{"compound": "Ti2SrBaO6", "space_group": "Pm", "system": "[010] axis strained uniaxially by +0.75%", "method": "GGA-PBE", "remark": "doubtful: the cells may differ in a second way, such as a distortion that only some of them made, so their differences needn't come from the stated change", "effective mass of electrons [m_0]": 0.58}
{"compound": "cubic HfO2", "method": "r²SCAN", "effective mass of electrons [m_0]": 0.86}
{"compound": "Ge3Si3N8", "space_group": "Cc", "method": "GGA-PBE", "effective mass of electrons [m_0]": 0.47}
{"compound": "ilmenite-type MnGeO3", "system": "[0001] axis strained uniaxially by +1%", "method": "GGA-PBEsol", "effective mass of electrons [m_0]": 0.31}